TASK gives W5P4 (#87) a near-Fermi-level density of states (DOS, window half-width ≈ 0.2 eV) of 0.286 states/eV per atom.